| Formula | Space group | Theory | Result |
|---|---|---|---|
| Ru1 W4 | #139 | LDA (VWN) | average DOS within approximately ±0.2 eV of the Fermi level 1.139 states/eV per atom |
| C2 Cd1 Ga1 V4 | #187 | LDA | enthalpy of formation -0.47 eV/atom |
| Li2 P2 Pb1 Sr1 | #164 | TASK | strong optical absorption onset E_onset at 10 μm⁻¹ 2.132 eV; reflectivity at 589 nm 41.51 %; refractive index n (λ = 589 nm) 4.587; k (589 nm) 0.394; refractive index n (λ = 193 nm) 1.322; k (193 nm) 1.452 |
| Si1 V6 W1 | #200 | HSE12 | cell volume per atom 13.2 Å³ per atom |